alpha-cristobalite silicon(IV) oxide | PBEsol+D3 (remark: doubtful: it includes the strain energy of another functional's geometry) | energy per atom referenced to the C2221 structure -4.63 meV/atom